## Al<sub>2</sub>SiO<sub>5</sub> glass, reaction Al-O + NH3 → Al-NH2 + H-O of one molecule with one Al-O bond, minimum encountered when sampling such bonds
rev-vdW-DF2 on r²SCAN+rVV10 geometries results
remark: the same calculation in r2SCAN+rVV10 missed its lab check on reaction energies; a learned potential made the glass; the search is unsure in glasses with a metal; the attacked bond doesn't fully break
reaction energy ΔE referenced to the isolated molecule and the bare glass, negative if favorable: -1.05 eV

## monoclinic (P21/c) ZrO2 with La on 3.12% of the cation sites and V on 3.12% of the cation sites, stress-free, one quasi-random Zr30LaVO64 cell
r²SCAN+rVV10 results
remark: not checked against measurements
average ion-clamped dielectric constant ε<sub>∞</sub>: 4.95

## gas-phase reaction Hf(CH3O)(MeCp)2(CH3) + HOSiH2OSiH2OH → Hf(OSiH2OSiH2OH)(CH3O)(MeCp)2 + CH4, path: direct proton transfer from the second OH; second reactant: a molecular model of a pair of neighbouring silanols; surface modeled: silica
ωB97M-V//ωB97X-D3(BJ) results
remark: not checked against measurements
enthalpy barrier at 298 K with respect to the free reactants on the singlet potential energy surface: -3.0 kJ mol⁻¹

## amorphous In-Ga-Zn-O (In:Ga:Zn = 2:1:3), In atom (bonded to 6 O at 2.12 to 2.33 Å), defect-free, melt-quenched sample 7
HSE06 on r²SCAN geometries results
remark: such values missed their lab check, which had only other elements; a learned potential made the glass
¹¹⁵In NQCC (C_Q): -204 MHz

## cubic Al1 As1 (F-43m, cubic), primary knock-on aluminum atom, single 9.09 eV recoil event, 4 As nearest neighbours, 144-atom supercell at 0 K, initial velocity ~3° from [-1-1-1] and 68° from the vector to one of those neighbours, aimed to miss the As atom 4.2 Å ahead by 2.1 Å
r²SCAN molecular dynamics results
PKA displacement at t = 405.35 fs: 4.71 Å

## low-density a-InGaZnO<sub>4</sub> (ρ = 5.53 g/cm³), O atom (neighbours Zn at 1.95 Å (which has 4 O), In at 2.08 Å (5 O), In at 2.08 Å (5 O); 3.44 Å from the defect) at an O vacancy with one H 3.2 Å away (charge 0; as H on metal; the missing O was bonded to 3 In and 1 Ga; the metals nearest to the vacant site are In at 1.9 Å, Zn at 2.1 Å, In at 2.3 Å, Ga at 3.0 Å and Ga at 3.5 Å)
HSE06 on r²SCAN geometries results
remark: a learned potential made the glass; this form is never the stable one in HSE06
s-orbital spin population in the atom's PAW sphere: 0.006 electrons
p contribution to the atom's net spin in its projector augmented-wave (PAW) sphere: 0.051 electrons

## Al1 N1, Zn<sub>Al</sub>, charge 0, spin 1/2, about C3v symmetry, nucleus: N with 3 Al at 1.85 to 1.89 Å and 1 Zn at 1.97 Å, 3.3 Å from the atom with the most spin, mean of 3 alike
HSE06 hybrid DFT results
¹⁴N principal hyperfine coupling constant (smallest in magnitude): -0.94 MHz
¹⁴N A-tensor eigenvalue of intermediate magnitude: -0.99 MHz
¹⁴N HFC tensor principal value of greatest magnitude: 7.66 MHz
core spin-polarisation contribution to the ¹⁴N Fermi contact term: -2.77 MHz

## Si, Se<sub>Si</sub>-Sb<sub>Si</sub> complex, charge 0, spin 1/2, about C3v symmetry, nucleus: Sb with 3 Si at 2.54 to 2.55 Å, part of the defect, 3.94 Å from the atom with the most spin
PBEsol on HSE06 geometries results
remark: probably depends on the cell's size; rough, as it's sensitive to the k-mesh; the isotropic part lacks core polarization; in a test radical the isotropic part was over 25% off the all-electron value
isotropic HFCC a<sub>iso</sub> of antimony-121: 194 MHz
anisotropic HFCC A<sub>dip</sub>(¹²¹Sb) (with A∥ = A<sub>iso</sub> + 2A_dip): 1.39 MHz

## reaction HfHCp(NH)Cl* → HfHCpCl* + NH* on Hf/N-terminated HfN(100)
harmonic transition-state theory on r²SCAN+rVV10//rev-vdW-DF2 results
remark: the same calculation in rev-vdW-DF2 missed its lab check on barriers
log10 of the rate constant of the forward reaction in s⁻¹ at 200 °C: -5.4
log10 of the rate constant of the forward reaction in s⁻¹ at 300 °C: -2.2
log10 of the rate constant of the forward reaction in s⁻¹ at 400 °C: 0.0
log10 of the backward rate constant in site⁻¹ s⁻¹ at 300 °C and unit coverages: 9.4

## hexagonal La2O3 (P-3m1), F on O's site next to Hf on La's site, charge -1, spin 1/2, on the O site with 6 La at a mean 2.73 Å, about C1 symmetry, nucleus: La with 7 O at 2.32 to 2.79 Å, 6.68 Å from the atom with the most spin
HSE06 hybrid DFT results
remark: the cell is far too small for this state; the isotropic part lacks core polarization
lanthanum-139 principal hyperfine constant closest to zero: 20.6 MHz
intermediate-magnitude principal value of the HFC tensor A(¹³⁹La): 21.5 MHz
largest-magnitude principal value of the HFC tensor A(¹³⁹La): 21.6 MHz

## acid hydrolysis of the Sn–O bond in the SnO<sub>2</sub> cluster model Sn(OH)F<sub>2</sub>-OSn(OH)<sub>3</sub> by aqueous H<sub>3</sub>O⁺, 1 M etchant, +3 explicit H2O, hydrolytic cleavage
B3LYP-D4/C-PCM results
remark: this method missed its lab check; the metal has fewer neighbors than in many solids, so may react far more easily than its film; the metal may hold too few waters; ωB97M-V's barriers on metals are below measured ones; forms with a further bridge, which can be much lower, were left out
Gibbs free energy at 25 °C of the upper point relative to the lower point (points taken from the ωB97M-V barrier): 56.7 kJ mol⁻¹

## Ag interstitial in a-HfO<sub>2</sub>, net charge +1, Fermi energy at midgap, cell average over ground-state sites
DD-PBE0 on r²SCAN geometries results
remark: not checked against measurements; a learned potential made the glass; the glass settled further in some cells
solution energy (atomic Ag reference): -1.13 eV

## bare Ir(111), band of the bend of CH bonded to two C and Ir (the 5th highest in wavenumber of 5 such; 3 modes per cell) at the reacting site before the step C5H5* + H* → CpH (earlier: CpH dissociates at a bond to H), 1.0 nm² cell
GGA-PBEsol results
remark: such values missed their lab check in r2SCAN+rVV10
intensity-weighted mean harmonic frequency: 806 cm^-1

## pristine α-Al<sub>2</sub>O<sub>3</sub>(0001), F atom (bonded to Ti, and to Al of the surface; one of 3 alike) of intact adsorbed TiF4, at a coverage of 0.73/nm²
r²SCAN on r²SCAN+rVV10 geometries results
remark: partly dissociated, with a bond stretched by over 18%
ground-state partial charge on F from Bader analysis: -0.79 e
final-state partial charge on F from Bader analysis, including the charge of the core hole: -0.02 e
Bader electron gain ΔN of the adsorbate in response to core ionization (overestimates the transferred charge): 0.25

## single layer of MoS<sub>2</sub>, modified by S→Cl substitution at 1.4 per nm², recoil ejection of Mo from the surface, outward normal kick, Mo site with 5 Mo-S and 1 Mo-Cl bonds to the surface, 1.77 Å down from the uppermost atom, 1.40 nm² surface cell at 0 K
r2SCAN meta-GGA results
mean length of its Mo-S bonds to the surface before the kick: 2.40 Å
pre-recoil Mo–Cl bond distance between the kicked species and the surface: 2.51 Å
net atomic charge from Bader analysis of the Mo atom about to be kicked: 1.11 e
mean partial charge from Bader analysis on the chlorine attached to it before momentum transfer: -0.50 e
mean partial charge from Bader analysis on the sulfur attached to it before momentum transfer: -0.56 e

## trigonal Hf1 Se2 (P-3m1, trigonal), decohesion between adjacent (10-10) planes, 1T, interplanar spacing at the cut 1.08 Å, Se outermost on both halves
r²SCAN+rVV10 results
remark: on a k-mesh that may miss the band edges
computed band gap at a rigid opening of 0.15 Å: 0.82 eV
computed band gap at a rigid opening of 0.3 Å: 0.81 eV
computed band gap at a rigid opening of 0.45 Å: 0.80 eV
computed band gap at a rigid opening of 0.56 Å: 0.81 eV
computed band gap at a rigid opening of 0.6 Å: 0.81 eV
computed band gap at a rigid opening of 0.8 Å: 0.80 eV

## the aqueous equilibrium [TeO(C6H4O2)(OH)3]⁻ ⇌ [TeO2(C6H4O2)(OH)2]²⁻ + H⁺, ligand, in any protonation state: catecholate
ωB97M-V/C-PCM//B3LYP-D4 with no outer waters and a literature proton hydration energy results
remark: the same calculation in ωB97M-V/SMD missed its lab check
pK_a at 25 °C: 15.9

## β-Si<sub>3</sub>N<sub>4</sub>(0001) with 6.0 F and 6.0 NH per nm², O atom (bonded to N and Si of the surface) of adsorbed atomic O, at a coverage of 0.67/nm²
r²SCAN ΔSCF on r²SCAN+rVV10 geometries results
remark: not checked against measurements; a bond of the surface opens
E<sub>B</sub>(O 1s) − E<sub>B</sub>(O 1s of O bonded to 2 H in gas-phase H<sub>2</sub>O): -2.15 eV
O 1s initial-state shift vs. O bound to 2 H in H<sub>2</sub>O(g): 1.10 eV
electronic relaxation part of the oxygen 1s XPS shift, referenced to O attached to 2 H in H<sub>2</sub>O vapour: -3.25 eV

## MoO<sub>2</sub>I<sub>2</sub>(a) → MoOI<sub>2</sub>(a) + O(a) on the Mo(321) surface with a preadsorbed aluminum density of 5.4 atoms/nm², periodic surface cell of 1.11 square nanometres
harmonic transition-state theory on rev-vdW-DF2 results
remark: this method missed its lab check on clean surfaces' barriers; may be too fast, as any rise to the separated fragments isn't counted
log10 γ at 300 °C, γ = reaction probability per gas-surface collision: 0.0

## gaseous Co(CH3CH(CH3)O)(acac), acac: acetylacetonate
ωB97X-D3(BJ) results
magnitude of the dipole moment: 3.91 D

## dissociation of adsorbed Al(CH<sub>3</sub>)<sub>2</sub>Cl into adsorbed Al(CH<sub>3</sub>)Cl and CH<sub>3</sub> on Al-terminated Al<sub>3</sub>Ti(110) with 8.6 preadsorbed Br atoms per nm², periodic surface cell of 1.4 square nanometres
RPBE//rev-vdW-DF2 results
remark: the surface itself rearranges; the layer rearranges into a lower form than its reference; the layer has a lower arrangement that the search missed; counts from the reactant's rearranged layer; the top may be too high, as its layer is in a higher form than the reactant's; may include a further rebuilding of the surface; a lower path, on which other bonds change too, may exist; only an estimate, as no saddle converged; the reactant is unbound in this method, so this means little
activation barrier relative to the adsorbed reactant: 5.29 eV

## HfZrO4 (Pc), Sc on Hf's site next to interstitial H, polar orthorhombic phase, Hf and Zr in alternate (001) planes, charge -2, atom: Hf with 1 H at 2.00 Å and 7 O at 2.07 to 2.43 Å, 2.0 Å from the defect
r²SCAN ΔSCF results
remark: such values missed their lab check, which had only other elements; the frozen core may make Hf's shifts 10 to 20% too large
Hf 4f core-level binding energy shift from the defect-free crystal: -0.43 eV
initial-state contribution to the Hf 4f core-level shift relative to the perfect crystal: -0.28 eV
core-hole screening component of the hafnium 4f XPS chemical shift vs. the defect-free crystal: -0.15 eV

## SiMe3(NMe2) adsorbed on 4H-SiC(000-1), with one H on each top C atom, coverage 1.02 per nm², intact
r²SCAN+rVV10 results
net Bader charge of the adsorbate: -0.01 e
adsorption-induced vacuum level shift: -0.13 eV

## amorphous In-Ga-Zn oxide (In:Ga:Zn = 1:1:2), O atom (bonded to 2 Ga and 1 Zn; 3.85 Å from the defect) at an O vacancy with one H 4.3 Å away (charge -1; as H on metal; the missing O was bonded to 2 In and 2 Zn; the metals nearest to the vacant site are In at 1.7 Å, Zn at 1.9 Å, Zn at 2.0 Å, Zn at 2.6 Å and Zn at 3.3 Å)
HSE06 on r²SCAN geometries results
remark: such values missed their lab check; a learned potential made the glass; it may ionize in a larger cell; metals trap two of the electrons, and in HSE06 such forms are almost never as stable as charge +1; includes a lasting rearrangement of the glass
NQCC C_Q for ¹⁷O: -4.44 MHz

## O<sub>2</sub> on Si-H-terminated α-cristobalite SiO<sub>2</sub>(101) (4.9 Si-H per nm²), coverage 0.61 per nm², reacted: O2H (with H from the surface, on Si)
RPBE-D3//r²SCAN+rVV10 results
remark: not checked against measurements; other products may be lower
reactive chemisorption energy, gas-phase reference (negative = exothermic): -1.99 eV

## gas-phase reaction OsO2 → OsO + O
a collision-limit estimate on CCSD(T)//PBE0-D3(BJ) results
remark: not checked against measurements; spin-orbit coupling is treated only roughly; a ground state's spin is unsure; a large T1 diagnostic; the program warned about an electronic state
upper limit of log10 k∞ (k∞ in s⁻¹) at 200 °C: -52.4
upper limit of log10 k∞ (k∞ in s⁻¹) at 300 °C: -40.4
upper limit of log10 k∞ (k∞ in s⁻¹) at 400 °C: -32.0

## monoclinic ordered Sc<sub>0.125</sub>Al<sub>0.875</sub>N (Cm, monoclinic), Ca<sub>Al</sub>, ordered compound, not a random alloy, Wyckoff site 2a, 4 × N at d<sub>avg</sub> = 1.91 Å
DD-RSH-CAM results
remark: this method missed its lab check on levels
emission FWHM at room temperature for electron capture in charge state 0: 0.63 eV

## orthorhombic Hf1 O2 (Pca2<sub>1</sub>, orthorhombic), F<sub>O</sub>-C<sub>O</sub> complex, charge +1, at a 3-fold site of O, C1 symmetry, atom: the defect's C, with 1 O and 4 Hf as neighbours
r2SCAN meta-GGA results
remark: the structure may be metastable in r2SCAN
largest eigenvalue of the on-site force-constant matrix (all other atoms held fixed): 26.8 eV/Å²
self-force constant along the middle principal axis with the rest of the lattice frozen: 13.1 eV/Å²
on-site force constant along the softest direction (all other atoms fixed): 8.59 eV/Å²

## gaseous P(NH2)(NHtBu)2, name: aminobis(tert-butylamino)phosphine
G0W0@ωB97X-D3(BJ)//ωB97X-D3(BJ) results
binding energy of the occupied level numbered 13 from the HOMO, degenerate sets counted once: 15.0 eV
binding energy of the occupied level numbered 14 from the HOMO, degenerate sets counted once: 15.3 eV
binding energy of the occupied level numbered 15 from the HOMO, degenerate sets counted once: 15.5 eV
binding energy of the occupied level numbered 16 from the HOMO, degenerate sets counted once: 16.1 eV
binding energy of the occupied level numbered 17 from the HOMO, degenerate sets counted once: 16.5 eV
binding energy of the occupied level numbered 18 from the HOMO, degenerate sets counted once: 17.9 eV

## otherwise H-covered Ge(110), band of the Si-H stretch of SiH bonded to two Cl and Ge (one mode per cell) at the reacting site after the step SiH2Cl2(g) → SiHCl2* + H* (at two bonded surface atoms (bare Ge and bare Ge)), 1.4 nm² cell
rev-vdW-DF2 results
remark: not checked against measurements; the product may have lower forms
IR intensity per cell with the field normal to the surface: 0.1 km/mol

## amorphous In-Ga mixed oxide with a molar In-to-Ga ratio of 3:1, In atom (bonded to 5 O; 3.80 Å from the defect) at an O vacancy holding two H (charge 0; as two H on metals; the missing O was bonded to 4 In; nearest metals In at 2.2 Å, In at 2.2 Å, In at 2.2 Å, In at 2.4 Å and In at 3.7 Å)
r2SCAN meta-GGA results
remark: such values missed their lab check, which had only other elements; a learned potential made the glass
¹¹⁵In NQCC (C_Q): 279 MHz
η (EFG): 0.52

## amorphous Ga-Zn oxide (Ga:Zn = 1:1), O atom (bonded to 2 Ga and 2 Zn; 3.59 Å from the defect) at an O vacancy holding one H (charge -1; as H on metal; the missing O was bonded to 2 Ga and 1 Zn; nearest metals Zn at 1.7 Å, Ga at 1.9 Å, Zn at 2.5 Å, Zn at 3.0 Å and Ga at 3.1 Å)
r2SCAN meta-GGA results
remark: not checked against measurements; a learned potential made the glass; metals trap two of the electrons; includes a lasting rearrangement of the glass; without the cell's charged background, about 0.2 eV higher per unit of positive charge; with the core hole its sign may differ
O 1s binding energy shift without final-state effects, relative to the O average in the defect-free film: 0.38 eV
initial-state O 1s core-level binding energy shift relative to the same atom in the defect-free structure: -0.08 eV